Simulation summary

| crystal | symmetry | method | direct absorption onset at α = 1 μm⁻¹ [eV] | calculated excess of the optical onset over the energy gap [eV] | direct absorption onset at α = 10 μm⁻¹ [eV] | absorption coefficient at 589 nm from direct transitions [per μm] | η_max of an ideal 0.5 μm thick solar cell (direct transitions only) [%] |
|---|---|---|---|---|---|---|---|
| Rb3KF6 | C2/m | r2SCAN shifted to the HSE06 gap | 3.17 | 0.21 | 4.52 | 0.00 | 1.6 |
| Mn2BaCs3F9 | P-3m1 | r2SCAN+U shifted to the HSE06 gap | 6.68 | 1.16 | 7.86 | 0.00 | 0.0 |
| URaSi2O8 | Cmcm | r2SCAN shifted to the HSE06 gap | 4.91 | 0.30 | 5.38 | 0.00 | 0.0 |
| YSeBr | Pmmn | r2SCAN+rVV10 shifted to the HSE06 gap | 3.80 | 0.57 | 3.91 | 0.00 | 0.4 |
| β-NaTiO5P | - | r2SCAN shifted to the HSE06 gap | 5.07 | 0.03 | 5.13 | 0.00 | 0.0 |
| CsPHS3 | Cm | r2SCAN+rVV10 shifted to the HSE06 gap | 3.86 | 0.92 | 4.46 | 0.00 | 0.4 |
| ZnHg2BaF8 | P2/m | r2SCAN shifted to the HSE06 gap | 4.68 | 1.04 | 5.43 | 0.00 | 0.0 |
| CoLiAsO4 | P21/m | r2SCAN+U shifted to the HSE06 gap | 4.69 | 0.70 | 5.38 | 0.00 | 0.0 |